Relaxed structures from a DFT study of randomly placed Mg atoms on Ta sites in Ta (Im-3m); 12.0 per 100 lattice sites

They can include metastable forms, forms that only their symmetry keeps from distorting, and reference structures, such as a clean host or a free molecule. Many lattices were held, and may come from another functional. Learned potentials proposed many of the starting structures, and made any amorphous part.

A periodic cell (24 Mg and 176 Ta atoms), relaxed in PBEsol with the lattice free:
200
Lattice="-3.2669 -6.5609 -13.1732 3.2722 -13.1219 6.5853 -14.7653 -1.6415 4.9565" pbc="T T T"
Ta -4.911 -8.2 -11.524
Ta -6.539 -9.813 -9.876
Ta -3.294 -9.83 -9.919
Ta -3.364 -6.586 -9.877
Ta -6.523 -6.546 -9.886
Ta -1.694 -11.458 -8.276
Ta -11.53 -8.193 -8.288
Ta -8.171 -8.149 -8.28
Mg -1.635 -14.769 -8.233
Ta -8.1 -11.494 -8.244
Ta -4.929 -11.478 -8.237
Ta -14.693 -8.266 -8.212
Ta -4.922 -8.171 -8.18
Mg -1.652 -8.179 -8.207
Ta -4.905 -4.891 -8.205
Mg -13.087 -13.059 -6.571
Ta -9.827 -13.131 -6.621
Ta -13.073 -9.872 -6.578
Ta -3.307 -9.89 -6.563
Mg -9.815 -9.82 -6.589
Ta -6.555 -9.832 -6.571
Ta -13.122 -6.565 -6.568
Ta -9.821 -6.589 -6.578
Ta -6.548 -6.561 -6.593
Ta -0.031 -19.646 -6.515
Ta -6.604 -16.453 -6.528
Ta -3.252 -16.496 -6.517
Ta -6.58 -13.082 -6.545
Ta -3.298 -13.029 -6.504
Ta -16.396 -9.793 -6.542
Ta -3.323 -6.544 -6.529
Ta -14.746 -14.745 -4.972
Ta -4.964 -8.235 -4.966
Ta -8.165 -4.979 -4.975
Ta -4.967 -4.871 -4.955
Ta -8.115 -18.092 -4.897
Ta -4.983 -18.063 -4.92
Ta -1.638 -18.031 -4.921
Ta -4.918 -14.769 -4.94
Ta -1.748 -14.827 -4.948
Ta -11.48 -14.723 -4.876
Ta -8.144 -14.666 -4.944
Ta -14.775 -11.453 -4.91
Ta -11.409 -11.519 -4.877
Ta -8.184 -11.53 -4.892
Ta -4.935 -11.477 -4.906
Ta -1.704 -11.427 -4.94
Ta -1.621 -8.351 -4.942
Ta -14.603 -8.278 -4.923
Ta -11.517 -8.18 -4.876
Ta -8.161 -8.132 -4.886
Ta -1.658 -4.849 -4.935
Ta -9.878 -19.655 -3.295
Ta -6.557 -19.69 -3.27
Ta -13.077 -16.453 -3.325
Ta -6.565 -16.39 -3.301
Ta -3.3 -16.423 -3.292
Ta -0.049 -16.346 -3.257
Ta -9.826 -13.155 -3.264
Ta -3.284 -13.151 -3.312
Mg -0.021 -13.167 -3.306
Ta -13.118 -13.099 -3.319
Ta -6.547 -13.124 -3.26
Ta -13.059 -9.914 -3.296
Ta -6.57 -9.851 -3.287
Ta -0.053 -9.928 -3.301
Ta -9.812 -9.83 -3.273
Ta -3.289 -9.828 -3.271
Ta -13.07 -6.551 -3.308
Ta -6.557 -6.572 -3.269
Mg -3.27 -6.586 -3.308
Ta -16.454 -6.499 -3.309
Ta -9.84 -6.545 -3.296
Ta -6.569 -3.275 -3.287
Ta -3.311 -3.312 -3.289
Mg -9.796 -16.4 -3.242
Ta -14.782 -11.631 -1.683
Ta -11.455 -11.53 -1.726
Ta -1.559 -8.317 -1.66
Ta -11.414 -8.16 -1.67
Ta -5.001 -4.874 -1.651
Mg -1.618 -1.64 -1.654
Ta -14.764 -18.099 -1.575
Ta -8.179 -18.111 -1.59
Ta -4.935 -18.064 -1.636
Ta -11.486 -18.041 -1.613
Mg -14.755 -14.781 -1.626
Ta -11.542 -14.759 -1.588
Ta -4.92 -14.762 -1.605
Ta -1.736 -14.821 -1.613
Ta -8.143 -14.715 -1.558
Ta -8.198 -11.503 -1.638
Ta -4.903 -11.467 -1.625
Ta -1.694 -11.409 -1.605
Ta -5.015 -8.251 -1.631
Mg -14.785 -8.195 -1.645
Ta -8.177 -8.195 -1.62
Ta -14.753 -4.958 -1.644
Ta -11.514 -4.981 -1.608
Ta -8.154 -4.927 -1.572
Ta -1.536 -4.901 -1.643
Mg -13.156 -9.881 -0.055
Ta -13.057 -16.523 -0.016
Ta -9.849 -16.392 0.023
Ta -6.583 -16.407 0.003
Ta -3.315 -16.41 0.001
Ta -0.004 -16.401 -0.008
Ta -13.044 -13.061 0.048
Ta -9.859 -13.128 0.007
Ta -6.571 -13.102 0.015
Ta -3.26 -13.131 0.008
Mg 0.001 -13.124 0.022
Ta -9.851 -9.855 0.005
Ta -6.571 -9.848 -0.007
Ta -3.27 -9.829 0.012
Ta -9.849 -6.557 0.003
Ta -6.556 -6.57 0.027
Mg -3.279 -6.576 0.005
Ta -9.858 -3.272 -0.02
Ta -6.546 -3.26 0
Ta -3.283 -3.31 0.008
Ta 0.074 -3.268 0.044
Mg -13.082 -19.716 0.129
Ta -0.01 -9.883 0.081
Ta -13.094 -6.561 0.059
Ta 0.008 -6.518 0.085
Ta -8.231 -18.089 1.592
Ta -11.486 -14.765 1.646
Ta -8.205 -14.733 1.613
Ta -4.909 -14.743 1.589
Ta -4.972 -11.466 1.645
Ta -11.473 -8.221 1.587
Ta -8.22 -8.24 1.589
Ta -14.72 -4.976 1.63
Ta -11.538 -4.848 1.588
Ta -8.202 -4.83 1.593
Ta -4.917 -4.802 1.646
Ta -11.423 -18.024 1.71
Ta -1.636 -14.868 1.663
Ta 1.644 -14.832 1.674
Ta -11.412 -11.502 1.661
Ta -8.211 -11.467 1.672
Ta 1.647 -11.484 1.728
Ta -1.641 -11.41 1.667
Ta -4.911 -8.312 1.656
Ta -1.594 -8.242 1.713
Ta -14.811 -8.115 1.673
Ta -1.658 -4.876 1.666
Ta -8.184 -1.678 1.679
Ta -4.929 -1.651 1.654
Ta -13.059 -13.139 3.244
Ta 0.005 -9.943 3.234
Ta -9.828 -9.777 3.248
Mg -9.932 -6.514 3.231
Ta -3.333 -6.508 3.218
Ta -13.065 -16.48 3.32
Ta -9.855 -16.412 3.297
Mg -6.563 -16.42 3.294
Ta -9.865 -13.164 3.262
Ta -6.564 -13.142 3.324
Mg -3.26 -13.14 3.295
Ta -0.029 -13.061 3.295
Ta -3.334 -9.876 3.267
Mg -13.14 -9.849 3.329
Ta -6.566 -9.818 3.321
Ta -13.128 -6.587 3.302
Mg -6.528 -6.55 3.256
Ta 0.013 -6.433 3.25
Ta -9.843 -3.295 3.301
Ta -6.564 -3.284 3.312
Ta -13.161 -3.239 3.309
Ta -8.27 -14.755 4.919
Ta -4.894 -11.468 4.93
Ta 1.657 -11.479 4.925
Ta -8.24 -11.444 4.864
Ta -8.292 -8.187 4.863
Ta -4.823 -8.173 4.896
Mg -1.652 -8.198 4.942
Ta -8.22 -4.888 4.901
Ta -4.898 -14.794 4.988
Ta -1.619 -14.833 4.966
Ta -11.488 -14.741 4.965
Mg -11.465 -11.456 4.989
Ta -1.619 -11.451 4.983
Ta -11.485 -8.192 5.02
Ta -11.566 -4.813 4.958
Mg -6.548 -9.763 6.542
Ta -9.887 -16.398 6.565
Ta -9.776 -13.168 6.626
Mg -6.591 -13.136 6.594
Ta -3.274 -13.109 6.576
Ta 0.003 -13.063 6.629
Ta -9.774 -9.726 6.61
Ta -13.103 -6.539 6.592
Ta -13.199 -9.804 6.653
Ta -8.206 -14.87 8.243
Ta -11.485 -14.752 8.163
Ta -11.374 -11.428 8.162
Ta -8.272 -11.407 8.182
Mg -9.831 -13.148 9.856

A periodic cell (24 Mg and 176 Ta atoms), relaxed in PBEsol with the lattice free:
200
Lattice="-0.0097 -6.5636 -13.1578 -13.1395 -6.5534 3.2748 -6.5866 13.1249 -6.5825" pbc="T T T"
Mg -8.209 4.88 -18.097
Ta -13.204 0.053 -16.454
Ta -9.839 0.037 -16.422
Ta -9.914 3.23 -16.43
Ta -6.537 3.235 -16.42
Ta -13.184 3.302 -16.431
Ta -6.564 6.604 -16.409
Ta -18.122 -1.593 -14.853
Ta -14.762 -1.595 -14.857
Ta -8.206 4.91 -14.908
Ta -11.554 4.962 -14.887
Ta -11.513 -1.616 -14.812
Ta -4.906 -1.622 -14.766
Ta -18.128 1.569 -14.762
Ta -14.776 1.612 -14.754
Ta -11.569 1.596 -14.842
Ta -8.177 1.623 -14.846
Ta -4.976 1.576 -14.77
Ta -4.953 4.93 -14.82
Ta -8.247 -1.612 -14.724
Mg -16.44 -3.295 -13.194
Ta -13.162 -3.283 -13.165
Ta -9.849 -3.287 -13.151
Ta -16.442 -0.013 -13.168
Ta -13.17 0.001 -13.18
Ta -9.889 0.001 -13.183
Ta -6.576 -0.01 -13.159
Ta -3.313 -0.015 -13.179
Ta -16.454 3.302 -13.188
Mg -9.876 3.303 -13.181
Ta -6.551 3.29 -13.172
Mg -6.593 6.568 -13.151
Ta -13.223 -6.53 -13.134
Ta -9.841 -6.538 -13.135
Mg -6.495 -6.535 -13.137
Ta -6.559 -3.305 -13.125
Ta -3.277 -3.266 -13.136
Ta -13.151 3.312 -13.14
Ta -9.799 6.486 -13.141
Ta -14.787 -8.2 -11.551
Ta -11.535 -5 -11.573
Ta -11.568 -1.581 -11.569
Ta -8.214 -1.599 -11.578
Ta -4.891 -1.621 -11.564
Ta -14.807 1.64 -11.553
Ta -18.041 1.681 -11.578
Ta -4.907 -8.262 -11.489
Ta -11.545 -8.151 -11.534
Ta -8.229 -8.133 -11.507
Ta -8.235 -4.978 -11.501
Ta -14.764 -4.931 -11.487
Ta -4.813 -4.907 -11.538
Ta -1.628 -4.937 -11.523
Ta -14.767 -1.602 -11.498
Ta -11.519 1.604 -11.518
Ta -8.212 1.575 -11.509
Ta -4.961 1.661 -11.529
Ta -14.798 4.932 -11.522
Ta -4.893 4.867 -11.479
Ta -11.548 4.974 -11.472
Ta -8.238 8.217 -11.484
Ta -8.218 4.896 -11.413
Ta -16.52 -3.252 -9.955
Ta -13.109 -3.257 -9.998
Ta -3.208 -3.255 -9.984
Ta -13.158 3.205 -9.953
Ta -13.148 6.652 -9.987
Ta -13.147 -9.84 -9.884
Ta -13.125 -6.609 -9.897
Ta -9.878 -6.555 -9.881
Ta -6.579 -6.571 -9.923
Ta -3.28 -6.552 -9.886
Mg -9.937 -3.271 -9.911
Mg -6.548 -3.287 -9.852
Ta -9.876 -0.013 -9.878
Ta -6.604 -0.013 -9.903
Ta -3.376 0.001 -9.882
Ta -16.46 0.056 -9.909
Ta -13.121 0.073 -9.888
Ta -16.499 3.231 -9.915
Ta -9.82 3.259 -9.898
Ta -6.56 3.254 -9.906
Ta -9.807 6.58 -9.936
Ta -6.572 6.56 -9.863
Ta -6.557 9.858 -9.875
Mg -9.878 -9.856 -9.839
Ta -19.69 3.24 -9.832
Ta -3.34 3.262 -9.789
Mg -14.776 -4.9 -8.251
Ta -1.711 -4.883 -8.253
Ta -14.823 1.649 -8.252
Ta -8.238 1.618 -8.293
Ta -11.513 1.686 -8.251
Ta -18.078 4.936 -8.251
Ta -8.176 4.853 -8.268
Mg -14.822 4.954 -8.271
Ta -8.211 8.236 -8.28
Ta -14.785 -8.157 -8.24
Ta -11.545 -8.166 -8.189
Ta -8.178 -8.144 -8.23
Ta -8.239 -4.958 -8.175
Ta -11.575 -4.935 -8.229
Mg -4.889 -4.927 -8.202
Mg -1.631 -1.657 -8.194
Mg -14.79 -1.621 -8.228
Ta -11.557 -1.617 -8.201
Ta -8.294 -1.619 -8.221
Mg -4.961 -1.648 -8.159
Ta -18.03 1.681 -8.189
Ta -4.917 1.664 -8.24
Mg -11.519 4.928 -8.24
Ta -4.947 4.913 -8.214
Ta -11.557 8.214 -8.211
Ta -4.969 8.185 -8.207
Ta -13.127 -9.869 -6.625
Ta -13.101 -6.581 -6.593
Ta -9.908 -6.579 -6.601
Ta -6.605 -6.586 -6.556
Ta -9.917 -3.288 -6.649
Ta -6.679 -3.333 -6.561
Mg -6.594 0.004 -6.563
Ta -16.484 0.054 -6.553
Ta -9.958 0.067 -6.618
Ta -13.227 3.173 -6.586
Ta -9.772 3.186 -6.58
Ta -6.597 3.245 -6.561
Ta -16.455 3.266 -6.557
Ta -3.314 3.26 -6.595
Ta -6.616 6.55 -6.578
Ta -16.485 6.603 -6.56
Mg -9.855 6.574 -6.57
Ta -9.906 9.804 -6.644
Ta -6.551 9.794 -6.616
Ta -13.075 -3.262 -6.507
Ta -13.148 0.118 -6.548
Ta -3.247 0.073 -6.53
Ta -13.21 6.662 -6.548
Ta -3.272 -3.286 -6.436
Ta -8.269 -4.976 -5.068
Ta -4.887 -4.955 -5.018
Ta -14.809 -4.92 -4.971
Ta -11.55 -4.939 -4.998
Ta -14.807 -1.627 -4.953
Ta -11.546 -1.592 -4.993
Ta -4.928 4.953 -4.971
Ta -4.992 8.144 -4.992
Ta -14.74 8.186 -4.951
Ta -11.503 -8.211 -4.947
Ta -1.651 -1.652 -4.926
Mg -8.268 -1.594 -4.932
Ta -4.837 -1.611 -4.927
Ta -4.866 1.608 -4.88
Ta -14.833 1.665 -4.921
Ta -11.494 1.691 -4.933
Ta -8.282 1.688 -4.918
Ta -18.095 4.948 -4.934
Mg -11.523 4.895 -4.936
Ta -8.196 4.88 -4.943
Ta -14.814 4.968 -4.946
Ta -8.167 8.213 -4.867
Ta -11.578 8.289 -4.907
Ta -13.202 -3.303 -3.365
Mg -6.582 -3.271 -3.352
Ta -13.17 0.04 -3.364
Ta -13.109 -6.507 -3.297
Ta -9.929 -6.519 -3.346
Mg -9.874 -3.286 -3.29
Ta -3.302 -3.303 -3.305
Ta -16.414 0 -3.314
Ta -3.268 -0.009 -3.285
Ta -9.877 0.144 -3.301
Ta -16.45 3.292 -3.303
Ta -3.259 3.3 -3.289
Ta -6.579 6.545 -3.294
Ta -16.452 6.57 -3.317
Ta -6.534 0.07 -3.236
Ta -13.235 3.265 -3.24
Ta -9.829 3.282 -3.249
Mg -6.562 3.273 -3.248
Ta -11.581 -5.006 -1.651
Ta -8.148 -5.021 -1.668
Ta -14.805 -1.636 -1.651
Mg -11.521 -1.618 -1.68
Ta -4.883 -1.645 -1.658
Ta -8.178 -1.459 -1.694
Ta -14.757 1.591 -1.693
Ta -14.78 -4.905 -1.64
Ta -1.669 -1.67 -1.623
Ta -8.254 1.61 -1.583
Ta -1.638 1.627 -1.632
Ta -11.515 1.679 -1.624
Ta -4.825 1.678 -1.636
Mg -9.834 -3.266 -0.061
Ta -13.159 -6.579 -0.006
Ta -13.18 -3.315 0.007
Ta -6.607 -3.26 -0.043
Ta -16.42 -0.001 -0.016
Ta -3.271 0.014 -0.012
Ta -11.581 -4.938 1.608
Ta -13.108 -6.533 3.242

A periodic cell (24 Mg and 176 Ta atoms), relaxed in PBEsol with the lattice free:
200
Lattice="0.0012 -6.5608 13.1464 -0.0055 -13.1444 -6.5844 16.4088 0.0049 0.004" pbc="T T T"
Ta 16.304 -13.122 -6.479
Ta 11.49 -11.556 -4.869
Mg 8.197 -11.487 -4.937
Ta 14.777 -11.484 -4.92
Ta 1.614 -11.421 -4.917
Ta 4.893 -11.44 -4.909
Mg -0.003 -13.159 -3.279
Ta 6.532 -13.186 -3.265
Ta 3.254 -13.132 -3.324
Ta 13.116 -13.148 -3.284
Ta 13.119 -9.869 -3.276
Ta 3.277 -9.835 -3.281
Ta 9.874 -9.826 -3.275
Ta 6.55 -6.567 -3.279
Ta 9.807 -6.59 -3.287
Ta 13.118 -6.566 -3.278
Ta 9.834 -13.189 -3.246
Ta 6.543 -9.838 -3.233
Ta 16.383 -9.842 -3.24
Ta 3.302 -6.615 -3.205
Ta 16.401 -6.56 -3.207
Ta 4.882 -14.777 -1.665
Ta 8.184 -14.774 -1.677
Ta 11.446 -14.811 -1.665
Ta 4.886 -11.483 -1.676
Ta 8.193 -11.51 -1.652
Ta 11.49 -11.532 -1.666
Ta 8.202 -8.206 -1.651
Ta 11.473 -8.204 -1.67
Ta 8.204 -4.906 -1.653
Ta 11.457 -4.91 -1.662
Ta 1.649 -14.812 -1.607
Ta 14.745 -14.802 -1.588
Ta 1.688 -11.477 -1.634
Ta 14.712 -11.469 -1.592
Ta 1.631 -8.223 -1.641
Ta 4.922 -8.201 -1.611
Ta 14.748 -8.227 -1.622
Ta 1.628 -4.956 -1.608
Ta 4.954 -4.948 -1.604
Ta 14.758 -4.929 -1.622
Ta 6.512 -13.097 -0.061
Ta 9.869 -13.131 -0.08
Ta 13.068 -6.541 -0.065
Ta 3.309 -16.422 -0.007
Ta 13.082 -13.176 0.012
Ta 0.004 -13.145 0.01
Ta 3.274 -13.124 -0.022
Ta 0.054 -9.892 -0.042
Ta 6.553 -9.869 -0.016
Ta 9.828 -9.875 -0.04
Ta 13.07 -9.874 -0.017
Ta 3.273 -9.839 0.042
Ta 3.258 -6.57 0.012
Ta 6.581 -6.574 0.003
Ta 9.85 -6.566 -0.003
Ta 0.011 -6.526 -0.006
Ta 3.326 -3.313 0.021
Ta 6.548 -3.264 0.01
Ta 13.123 -3.324 0.002
Ta 16.399 -3.316 0.011
Ta 9.838 -3.248 -0.024
Ta 9.912 -0.021 0
Ta 13.142 -0.013 0.009
Ta 14.782 -14.752 1.517
Ta 1.66 -14.78 1.616
Mg 8.207 -14.755 1.617
Ta 4.903 -14.72 1.598
Ta 14.829 -11.566 1.578
Ta 1.645 -11.499 1.639
Ta 4.905 -11.5 1.626
Ta 11.472 -11.461 1.592
Ta 11.46 -8.287 1.575
Ta 4.927 -8.203 1.629
Ta 8.199 -8.198 1.623
Mg 14.766 -8.206 1.62
Ta 1.639 -4.901 1.648
Ta 4.942 -4.912 1.628
Ta 8.203 -4.922 1.6
Ta 11.434 -4.916 1.604
Ta 14.777 -4.871 1.615
Ta 8.194 -1.633 1.607
Ta 11.491 -1.639 1.642
Ta 11.37 -14.798 1.669
Ta 8.189 -11.516 1.65
Ta 1.617 -8.209 1.667
Ta 1.64 -1.738 1.657
Ta 4.927 -1.656 1.665
Ta 14.731 -1.703 1.671
Ta 0.059 -13.151 3.221
Ta 3.329 -9.851 3.229
Ta 9.824 -9.924 3.218
Ta 9.792 -6.577 3.193
Ta 3.303 -6.523 3.236
Mg 6.615 -16.391 3.27
Ta 9.92 -16.446 3.339
Ta 13.087 -16.441 3.266
Mg 16.363 -16.411 3.264
Ta 3.328 -16.337 3.266
Ta 3.324 -13.174 3.256
Mg 13.13 -13.146 3.281
Ta 6.476 -13.035 3.304
Ta 9.888 -13.013 3.277
Ta 13.23 -10.001 3.277
Ta 16.357 -9.917 3.269
Ta 6.553 -9.83 3.25
Ta 6.535 -6.566 3.27
Mg 13.138 -6.59 3.259
Ta 0.035 -6.49 3.258
Ta 3.278 -3.273 3.278
Ta 6.572 -3.269 3.273
Ta 9.829 -3.288 3.265
Ta 13.1 -3.321 3.307
Ta 16.388 -3.307 3.298
Ta 11.437 -14.834 4.824
Ta 11.404 -4.946 4.846
Ta 14.767 -18.183 4.927
Ta 11.524 -18.065 4.932
Mg 1.605 -18.03 4.906
Ta 4.956 -18.036 4.926
Ta 1.644 -14.771 4.946
Ta 4.883 -14.751 4.905
Mg 14.758 -14.789 4.912
Ta 4.951 -11.424 4.924
Ta 8.17 -11.447 4.889
Ta 11.47 -11.422 4.934
Mg 11.492 -8.264 4.871
Ta 14.844 -8.268 4.913
Mg 1.64 -8.201 4.931
Ta 4.915 -8.188 4.925
Ta 8.211 -8.222 4.898
Ta 14.828 -4.957 4.944
Ta 1.632 -4.89 4.938
Ta 4.898 -4.924 4.906
Ta 8.194 -4.934 4.89
Ta 8.255 -18.018 5.023
Mg 8.212 -14.755 4.969
Mg 1.661 -11.512 4.97
Ta 14.837 -11.495 4.992
Ta 13.193 -6.651 6.539
Ta 6.603 -6.526 6.536
Ta 9.812 -6.537 6.462
Ta 6.524 -3.286 6.501
Ta 9.77 -3.343 6.49
Ta 9.959 -16.455 6.574
Ta 3.309 -16.352 6.584
Ta 6.434 -16.372 6.613
Mg 13.135 -16.379 6.569
Ta 16.356 -13.224 6.611
Mg 3.286 -13.097 6.644
Ta 6.505 -13.11 6.61
Mg 9.842 -13.12 6.589
Ta 13.08 -13.063 6.621
Ta 9.771 -9.851 6.605
Ta 13.209 -9.888 6.553
Ta 3.44 -9.781 6.599
Ta 6.537 -9.828 6.553
Ta 3.317 -6.54 6.612
Ta 16.365 -6.531 6.612
Ta 0.003 -3.305 6.596
Mg 13.072 -3.342 6.582
Ta 0.023 -16.388 6.697
Ta 16.351 -9.813 6.654
Ta 11.511 -8.277 8.144
Ta 8.208 -8.213 8.15
Ta 8.216 -4.914 8.114
Ta 14.759 -11.519 8.233
Ta 14.747 -8.201 8.211
Ta 1.637 -8.143 8.192
Ta 5.007 -8.136 8.211
Mg 11.477 -4.983 8.179
Ta 14.741 -4.983 8.231
Ta 1.705 -4.95 8.188
Ta 4.94 -4.901 8.177
Ta 1.59 -14.802 8.273
Ta 4.958 -14.777 8.294
Ta 8.151 -14.811 8.253
Ta 11.472 -14.765 8.282
Ta 14.776 -14.73 8.292
Mg 1.67 -11.457 8.267
Ta 5.032 -11.472 8.263
Ta 8.126 -11.434 8.253
Ta 11.483 -11.439 8.252
Ta 9.875 -9.835 9.831
Ta 16.373 -6.604 9.771
Ta 3.337 -6.505 9.75
Mg 3.322 -9.81 9.877
Ta 6.581 -9.817 9.872
Ta 13.148 -9.829 9.875
Ta 16.284 -9.842 9.853
Mg 9.845 -6.571 9.858
Ta 13.174 -6.613 9.87
Ta 6.634 -6.483 9.853
Mg 1.633 -8.209 11.491
Ta 8.161 -8.211 11.53
Ta 11.529 -8.231 11.536
Ta 14.767 -8.183 11.543
Ta 5.054 -8.124 11.464
Mg 3.253 -6.56 13.135
Ta 6.546 -6.545 13.114
